Computed values

Task: estimate the r2SCAN+rVV10 result for CeCuKTe3 (space group Cmcm, #63).
Answer: K 3p orbital occupancy per atom 6.0, occupied K 3p band center relative to the valence band maximum -13.85 eV, Ce 5d orbital occupancy per atom 2.3, Ce 4f orbital occupancy per atom 1.1, occupied Ce 4f band center relative to the valence band maximum -0.61 eV and Cu 3d orbital occupancy per atom 9.8

Q: What does r2SCAN give for Ag4AlBaMg2 (space group R-3m, #166)?
A: The formation enthalpy is -0.14 eV per atom.

Q: What does r2SCAN give for CrMo6W2 (space group P-3m1, #164)?
A: The cell volume per atom is 15.3 Å³ per atom.

Task: estimate the r2SCAN+rVV10 result for CdCl5SnTl (space group C2/c, #15).
Answer: NN Cd–Cl separation 2.47 Å, NN Sn–Cl separation 2.74 Å and NN Tl–Cl separation 3.05 Å

Task: estimate the r2SCAN result for BaPbSn (space group P3m1, #156).
Answer: ab-plane hole mass 0.087 mₑ and effective hole mass along the crystallographic c axis 0.18 mₑ

Task: estimate the r2SCAN+U result for Ba2NiO6Rh (space group Fm-3m, #225).
Answer: maximum sphere-projected spin moment 1.71 μ_B

Task: estimate the r2SCAN result for AuBaSi3Sr (space group Fmmm, #69).
Answer: ε_2^inter(0.5 eV) 12, ε_2^inter(0.75 eV) 18, ε_2^inter(1 eV) 22, ε_2^inter(1.25 eV) 10, ε_2^inter(1.5 eV) 11 and ε_2^inter(2 eV) 16

Q: What does r2SCAN+rVV10 give for RbTl3Br8 (space group C2/m)?
A: The energy above the convex hull is 36 meV atom⁻¹, the atomization energy per atom is 2.51 eV per atom, the ρ is 4.86 g cm⁻³ and the formation enthalpy with spin-orbit coupling is -0.842 eV per atom.

Q: What does r2SCAN+U give for vanadium trifluoride (space group C2/c, #15)?
A: The electron effective mass at 6° from the normal to the bc plane is 3.9 mₑ, the conduction-band effective mass along b is 22 mₑ and the electron mass 6° off the c-axis is 25 mₑ.

Q: What does r2SCAN give for La3Mg4Pt4 (space group Immm)?
A: The formation enthalpy is -0.96 eV per atom.

Q: What does r2SCAN+rVV10 give for C11H6F5NO2 (space group P-1)?
A: The N 2p orbital occupancy per atom is 3.2, the occupied N 2p band center relative to the valence band maximum is -5.97 eV, the F 2p orbital occupancy per atom is 5.1 and the occupied F 2p band center relative to the valence band maximum is -6.60 eV.

Q: What does HSE06 give for Ca2CrO6W (space group P-1, #2)?
A: The calculated E_g is 0.96 eV.